Task: estimate the r²SCAN+rVV10 result for Y3BiS6 [P21/m].
Answer: depth of the self-trapped hole's level 1.18 eV and hole self-trapping energy 0.30 eV

Task: estimate the DFT-r2SCAN result for K2CuCl3 [Pnma].
Answer: depth of the self-trapped hole's level 1.31 eV and hole self-trapping energy 0.52 eV

Q: What does DFT-r2SCAN give for inverse spinel Zn2SnO4 [Imma]?
A: The depth of the self-trapped hole's level is 0.94 eV and the hole self-trapping energy is 0.284 eV.

Q: What does DFT-r2SCAN give for Rb2O2 [Immm]?
A: The depth of the self-trapped hole's level is 1.65 eV and the hole self-trapping energy is 0.679 eV.

Q: What does r²SCAN+rVV10 give for zincblende MgSe?
A: The depth of the self-trapped hole's level is 0.68 eV and the hole self-trapping energy is 0.11 eV.

Q: What does DFT-r2SCAN give for Li2SbF5 [Cm]?
A: The depth of the self-trapped hole's level is 3.40 eV, the hole self-trapping energy is 1.47 eV and the hole hopping barrier is 0.526 eV.

Task: estimate the DFT-r2SCAN result for Sr3(BO3)2 [R-3c].
Answer: depth of the self-trapped hole's level 2.12 eV and hole self-trapping energy 0.76 eV

Q: What does r²SCAN+rVV10 give for C4S2F12 [P21/c]?
A: The depth of the self-trapped hole's level is 3.45 eV and the hole self-trapping energy is 1.09 eV.

Q: What does DFT-r2SCAN give for triclinic BiTaO4?
A: The depth of the self-trapped hole's level is 1.00 eV and the hole self-trapping energy is 0.30 eV.

Q: What does DFT-r2SCAN give for LaOF [F-43m]?
A: The depth of the self-trapped hole's level is 2.47 eV, the hole self-trapping energy is 1.04 eV and the depth of the level of a hole self-trapped on O is 2.47 eV.

Task: estimate the r²SCAN+rVV10 result for NH4PbBr3 [Pnma].
Answer: depth of the self-trapped hole's level 1.04 eV and hole self-trapping energy 0.371 eV

Q: What does DFT-r2SCAN give for Sr2Bi2O5 [Pnma]?
A: The depth of the self-trapped hole's level is 1.18 eV and the hole self-trapping energy is 0.10 eV.